First-principles data

- BaSr2PbTe4 (Cmmm): r2SCAN formation energy per atom -1.66 eV per atom
- trigonal Ni3Zr4S8 (P3m1): r2SCAN formation energy per atom -1.47 eV per atom
- tetragonal Mg30ZnCrO32 (P4/mmm): r2SCAN+U formation energy per atom -2.95 eV per atom
- hexagonal IrB (P-6m2): r2SCAN formation energy per atom -0.21 eV per atom
- RuOs3Ge4 (R3): r2SCAN+rVV10 formation energy per atom 0.01 eV per atom
- cubic KHg (Pm-3m): r2SCAN+rVV10 formation energy per atom -0.18 eV per atom; vs expt.: KHg (P-1): formation enthalpy -56.1 kJ/mol
- hexagonal ScTc2 (P6_3/mmc): r2SCAN formation energy per atom -0.32 eV per atom
- hexagonal Ba3BN3 (P6_3/m): r2SCAN formation energy per atom -0.87 eV per atom
- cubic LaRu3C (Pm-3m): r2SCAN+rVV10 formation energy per atom -0.05 eV per atom
- rhombohedral Ba7Sn4Sb3O21 (R-3m): r2SCAN+rVV10 formation energy per atom -2.42 eV per atom
- Sr3YO4 (I4/mmm): r2SCAN formation energy per atom -2.94 eV per atom
- Li2BaIr (Cmcm): optB86b-vdW formation energy per atom -0.04 eV per atom